Calculated properties

gaseous HfF2(NH3)⁻ (doublet, in loosely held pieces, anion of: amminedifluorohafnium) was studied in ωB97X-D3(BJ), where its shortest Hf–F distance equals 1.976 angstrom and its r(Hf-N) equals 4.198 angstrom. gaseous HfF4(OH2)⁺ (doublet, in loosely held pieces, cation of: aquatetrafluorohafnium) was studied in ωB97X-D3(BJ) (remark: DFT may falsely share the charge between the ion's pieces), where its shortest Hf–F distance equals 1.872 angstrom and its r(Hf-O) equals 4.390 angstrom.